First-principles data

Calculations on La on Hf's site next to Zr on Hf's site in monoclinic HfO2 (space group P21/c) (charge -1) with r2SCAN meta-GGA (remark: such values missed their lab check) yield an initial-state O 1s core-level binding energy shift relative to the pristine crystal for an atom 3.1 Å from the defect center of -0.44 eV, an initial-state O 1s core-level binding energy shift relative to the pristine crystal for an atom 3.4 Å from the defect center of -0.46 eV, an initial-state O 1s core-level binding energy shift relative to the pristine crystal for an atom 3.8 Å from the defect center of -0.16 eV, an initial-state O 1s core-level binding energy shift relative to the pristine crystal for an atom 3.9 Å from the defect center of -0.37 eV, an initial-state O 1s core-level binding energy shift relative to the pristine crystal for an atom 4.1 Å from the defect center of -0.14 eV and an initial-state O 1s core-level binding energy shift relative to the pristine crystal for an atom 4.2 Å from the defect center of -0.45 eV.
With r2SCAN+rVV10, we obtain for the band of the Mo-C stretch of CH2 bonded to C and Mo (one mode per cell) at the reacting site after the step O-MoCl4* + BEt3 → O-MoEtCl3* + BEt2Cl (earlier: MoCl5 binds at O-H and loses Cl as HCl) on (101) surface of α-cristobalite SiO$_{2}$ with 4.9 Q³ silanols/nm² (1.6 nm² cell) (remark: the product may have lower forms) a mean bond distance of the stretching bonds of 2.126 Å and a Cartesian harmonic force constant k coupling the two atoms along their bond of 9.5 eV/Å².
With HSE06 hybrid DFT, we obtain for Ge on Si's site next to Te on Si's site in diamond cubic Si (space group Fd-3m) (charge +1, spin 1/2, about C3v symmetry, nucleus: Si with 4 Si at 2.35 to 2.36 Å, 3.61 Å from the atom with the most spin, mean of 3 alike) (remark: probably depends on the cell's size; sensitive to the k-mesh; the isotropic part lacks core polarization) a ²⁹Si principal hyperfine coupling constant (smallest in magnitude) of -4.94 MHz, a ²⁹Si hyperfine parameter A$_{2}$ (principal values ordered by magnitude) of -5.51 MHz and a largest-magnitude principal component of A(²⁹Si) of -6.01 MHz.
With harmonic transition-state theory on RPBE//rev-vdW-DF2, we obtain for the reaction Ir(C2H4)2(Cp)* → Ir(cyclo[CCHCHCHCH])(C2H4)2* + H* on Ir(111) precovered with 5.0 O per nm² (1.61 nm² cell) (remark: the barrier may be too low, as DFT didn't follow the whole path; no saddle, as the path falls straight to the products; may be too fast, as any rise to the separated fragments isn't counted; the reactant is unbound in this method, so this means little) a log10 of the forward rate constant in s⁻¹ at 200 °C of 6.6, a log10 of the forward rate constant in s⁻¹ at 300 °C of 7.6 and a log10 of the forward rate constant in s⁻¹ at 400 °C of 8.3.
With r2SCAN on HSE06 geometries, we obtain for hydrogen at an interstitial site paired with hydrogen at an interstitial site in theta-Al$_{2}$O$_{3}$ (space group C2/m) (charge +1, spin 1/2, about C1 symmetry, nucleus: H with 1 O at 0.97 Å, part of the defect, 2.94 Å from the atom with the most spin) (remark: this charge is never the stable one) a ¹H isotropic hyperfine coupling constant of 0.10 MHz, a ¹H anisotropic hyperfine constant b (A∥ = a + 2b) of 2.17 MHz and a local spin population from Voronoi analysis of -0.001 electrons.
With r2SCAN meta-GGA, we obtain for cleavage through a sheet of Mn on Ru sites in the (0001) plane of Ru (space group P63/mmc) (3.95 Mn per nm² or 1 per 4 primitive cells of the plane, neutral cell, cut between atomic planes 2.13 Å apart, with Mn on the relaxed surface after cleaving) (remark: r2SCAN probably overstates the clean faces' magnetism) a work function (of the face with Mn) of 4.8 eV.
With HSE06 hybrid DFT, we obtain for Al on Zr's site next to Ta on Zr's site in monoclinic ZrO2 (space group P21/c) (charge +1, spin 1/2, about C1 symmetry, nucleus: O with 3 Zr at 2.04 to 2.18 Å, 2.98 Å from the atom with the most spin) (remark: a lower, rearranged state exists) an a$_{iso}$(¹⁷O) of -2.97 MHz, an A$_{dip}$(¹⁷O) (A∥ = A$_{iso}$ + 2A_dip) of -3.37 MHz, a C$_{Q}$(¹⁷O) of -0.91 MHz, an EFG asymmetry (V$_{xx}$ − V$_{yy}$)/V$_{zz}$ of 0.53, a local spin population from Voronoi analysis of 0.018 electrons and a spin-up minus spin-down s occupation in the atom's PAW sphere of 0.001 electrons.
With r2SCAN+rVV10, we obtain for a C atom (bonded to 2 C and Co) of intact adsorbed dicobalt hexacarbonyl tert-butylacetylene on bare β-Si3N4(0001) (coverage 0.67 per nm²) (remark: the surface is metastable, as it has a lower form; partly dissociated, with a bond stretched by over 18%; at best metastable, as a reacted form is lower; a bond of the surface opens) a lower end of the C–C bond-length range of 1.35 Å, a longest C-C bond distance of 1.53 Å, a carbon–cobalt bond length of 2.01 Å and a height above the topmost non-hydrogen atom of the adsorbate-free surface of 2.2 Å.